Computed values

Compound, Symmetry, System, Theory, Remark, Result
ordered Sn0.375Si0.125Ge0.5, P3m1, "neutral Sn vacancy (site 1 of 3), 32-atom cell", r2SCAN+rVV10, -, density of states within about 0.4 eV of the Fermi level 0.225 states/eV per atom
Ni3Sn-type Mn3Sn, -, "Al at the Sn position, 1 in 6", DFT (r2SCAN), -, density of states within about 0.4 eV of the Fermi level 0.737 states/eV per atom; spin polarisation near the Fermi level -48.32 %; net spin moment of the cell 66.99 μB; largest spin moment on one atom 3.745 μB
ordered SnSSe0.5Te0.5, P3m1, "neutral Sn-on-Te antisite, under -0.75% of biaxial strain in the (0001) plane (on the ordered crystal's own axes), 24-atom cell", PBE+D3(BJ), -, density of states within about 0.4 eV of the Fermi level 0.330 states/eV per atom
RuNiSi4, P4/mmm, "Au at the Ru position, 1 in 4", revTPSS, -, density of states within about 0.4 eV of the Fermi level 0.258 states/eV per atom
NbWSTe3, P3m1, "neutral W-on-Te antisite (site 1 of 3), 24-atom cell", rev-vdW-DF2, -, density of states within about 0.4 eV of the Fermi level 0.310 states/eV per atom
MnP-type NiSi, Pnma, "Au at the Ni position, 25% Au", rev-vdW-DF2, -, density of states within about 0.4 eV of the Fermi level 0.369 states/eV per atom
C15 TaV2, -, "neutral Ta vacancy, 24-atom cell", DFT (r2SCAN), doubtful, density of states within about 0.4 eV of the Fermi level 1.121 states/eV per atom
GeCSi6, R3, "As at the Ge position, 1 in 4", DFT (PBEsol), doubtful, density of states within about 0.4 eV of the Fermi level 0.208 states/eV per atom
Ti2TaMoC4, Cm, -, DFT (PBEsol), -, density of states within about 0.4 eV of the Fermi level 0.355 states/eV per atom
δ-HfN, -, "W at the Hf position, 25% W", SCAN, -, density of states within about 0.4 eV of the Fermi level 0.364 states/eV per atom
CoNiPd2, Pmm2, -, DFT (r2SCAN), doubtful: it relaxed to a cell whose proportions differ from the given one's by over 8%, density of states within about 0.4 eV of the Fermi level 0.987 states/eV per atom; spin polarisation near the Fermi level -64.68 %; largest spin moment on one atom 2.115 μB
B1 VC, -, -, DFT (PBEsol), -, density of states within about 0.4 eV of the Fermi level 0.541 states/eV per atom